DFT results

MgZr5N6 (magnesium zirconium nitride) [C2/m], isolated Cd solute atom | r²SCAN | E_sol(Cd_Zr) 1.75 eV | E_sol(Cd_Zr) at the solubility limit 1.75 eV | misfit volume of substitutional cadmium on the zirconium sublattice 2.6 Å^3